Crystal	Space group	System	Functional	Electron affinity [eV]
In<sub>2</sub>GaP<sub>3</sub>	Imm2, no. 44	(100) face, slab thickness = 8.1 Å	RPBE	3.81
Ca<sub>2</sub>PI	R-3m, no. 166	(11-20) face, slab thickness = 17.2 Å	r2SCAN	2.24